DFT results

According to r²SCAN+rVV10 on rev-vdW-DF2 geometries, an ordered monolayer of the thiol C11H24S (R-SH → RS* + ½ H2, R = undecyl) on bare Ni(111) (4.81 molecules per nm², 1 per cell) (remark: not checked against measurements) has a reaction energy per molecule (from the uncoated surface and the gas, negative if favourable) of -2.65 eV and a work function of the uncoated surface of 5.00 eV.
At the rev-vdW-DF2 level, the reaction AlH2* → AlH* + H* on Al-terminated D023-ZrAl3(110) (remark: this method missed its lab check) shows an activation barrier from the adsorbed reactant of 0.26 eV.